Within transition-state theory with Eckart tunneling on ωB97M-V//ωB97X-D3(BJ) (ωB97X-V for some structures), the abstraction reaction CoH(PF3)4 + Cl → Co(PF3)4 + HCl in the gas phase (remark: not checked against measurements; in ωB97M-V at 300 °C it's limited by collisions, so only an upper bound; overstated, as the saddle lies below the reactants) is found to have a log10 of the reaction probability per collision (100 °C, high-pressure limit) of 0.0, a log10 of the reaction probability per collision (200 °C, high-pressure limit) of 0.0, a log10 of the reaction probability per collision (300 °C, high-pressure limit) of 0.0 and a log10 of the reaction probability per collision (400 °C, high-pressure limit) of 0.0.

Within transition-state theory with Eckart tunneling on ωB97M-V//ωB97X-D3(BJ), the gas-phase reaction TaHF4 + H2 → TaH2F3 + HF (remark: this method missed its lab check on rates) is found to have a log10 of the reaction probability per collision (100 °C, high-pressure limit) of -25.7, a log10 of the reaction probability per collision (200 °C, high-pressure limit) of -21.0, a log10 of the reaction probability per collision (300 °C, high-pressure limit) of -17.9 and a log10 of the reaction probability per collision (400 °C, high-pressure limit) of -15.7.

Within transition-state theory with Eckart tunneling on ωB97M-V//ωB97X-D3(BJ), the gas-phase reaction TiCl4 + PH3 → Ti(PH2)Cl3 + HCl (remark: this method missed its lab check on rates) is found to have a log10 of the reaction probability per collision (100 °C, high-pressure limit) of -25.4, a log10 of the reaction probability per collision (200 °C, high-pressure limit) of -20.7, a log10 of the reaction probability per collision (300 °C, high-pressure limit) of -17.7 and a log10 of the reaction probability per collision (400 °C, high-pressure limit) of -15.5.

Al(CH3)2Cl + CF3 → Al(CH2)(CH3)Cl + CHF3 (abstraction, gas phase) was studied in transition-state theory with Eckart tunneling on ωB97M-V//ωB97X-D3(BJ), where its log10 of the reaction probability per collision (100 °C, high-pressure limit) equals -9.0, its log10 of the reaction probability per collision (200 °C, high-pressure limit) equals -8.4, its log10 of the reaction probability per collision (300 °C, high-pressure limit) equals -7.9 and its log10 of the reaction probability per collision (400 °C, high-pressure limit) equals -7.5.

the gas-phase reaction SiH2I2 + (CH3)2NNH2 → SiH2INHN(CH3)2 + HI was studied in transition-state theory with Eckart tunneling on ωB97M-V//ωB97X-D3(BJ) (remark: this method missed its lab check on rates), where its log10 of the reaction probability per collision (100 °C, high-pressure limit) equals -7.1, its log10 of the reaction probability per collision (200 °C, high-pressure limit) equals -6.9, its log10 of the reaction probability per collision (300 °C, high-pressure limit) equals -6.7 and its log10 of the reaction probability per collision (400 °C, high-pressure limit) equals -6.6.

Within transition-state theory with Eckart tunneling on ωB97M-V//ωB97X-D3(BJ), the gas-phase protolysis IrHF5 + H2 → IrH2F4 + HF (remark: this method missed its lab check on rates; one step's saddle wasn't found in DFT; needs a change of spin, so may be far slower; a far lower saddle may exist; a path in another spin may be far faster; strong spin-orbit coupling is left out) is found to have a log10 of the reaction probability per collision (100 °C, doublet path, high-pressure limit) of -22.5, a log10 of the reaction probability per collision (200 °C, doublet path, high-pressure limit) of -18.6, a log10 of the reaction probability per collision (300 °C, doublet path, high-pressure limit) of -15.9 and a log10 of the reaction probability per collision (400 °C, doublet path, high-pressure limit) of -13.9.

the gas-phase reaction of VOCl3 with (CH3)3CNH2 giving VO((CH3)3CNH)Cl2 and HCl was studied in transition-state theory with Eckart tunneling on ωB97M-V//ωB97X-D3(BJ) (remark: this method missed its lab check on rates), where its log10 of the reaction probability per collision (100 °C, high-pressure limit) equals -12.1, its log10 of the reaction probability per collision (200 °C, high-pressure limit) equals -10.9, its log10 of the reaction probability per collision (300 °C, high-pressure limit) equals -10.0 and its log10 of the reaction probability per collision (400 °C, high-pressure limit) equals -9.4.

the gas-phase protolysis NbF5 + CH3SH → Nb(CH3S)F4 + HF was studied in transition-state theory with Eckart tunneling on ωB97M-V//ωB97X-D3(BJ) (remark: this method missed its lab check on rates), where its log10 of the reaction probability per collision (100 °C, high-pressure limit) equals -10.2, its log10 of the reaction probability per collision (200 °C, high-pressure limit) equals -9.1, its log10 of the reaction probability per collision (300 °C, high-pressure limit) equals -8.3 and its log10 of the reaction probability per collision (400 °C, high-pressure limit) equals -7.7.

Within transition-state theory with Eckart tunneling on ωB97M-V//ωB97X-D3(BJ), the ligand exchange Ir(hfac)(CO)2 + Al(CH3)3 → Ir(CH3)(CO)2 + Al(hfac)(CH3)2 in the gas phase (hfac: hexafluoroacetylacetonate) (remark: not checked against measurements; overstated, as the saddle lies below the reactants; the pair may be trapped as a complex) is found to have a log10 of the reaction probability per collision (100 °C, high-pressure limit) of -7.5, a log10 of the reaction probability per collision (200 °C, high-pressure limit) of -7.3, a log10 of the reaction probability per collision (300 °C, high-pressure limit) of -7.1 and a log10 of the reaction probability per collision (400 °C, high-pressure limit) of -6.9.

the gas-phase oxidative addition Mo(C6H6)(CO)2 + HCl → MoH(C6H6)Cl(CO)2 was studied in transition-state theory with Eckart tunneling on ωB97M-V//ωB97X-D3(BJ) (remark: this method missed its lab check on rates; in ωB97M-V at 300 °C it's limited by collisions, so only an upper bound; part of the path wasn't followed, so the barrier may be higher; overstated, as the saddle lies below the reactants; may be far slower at low pressure), where its log10 of the reaction probability per collision (100 °C, high-pressure limit) equals 0.0, its log10 of the reaction probability per collision (200 °C, high-pressure limit) equals 0.0, its log10 of the reaction probability per collision (300 °C, high-pressure limit) equals 0.0 and its log10 of the reaction probability per collision (400 °C, high-pressure limit) equals -0.1.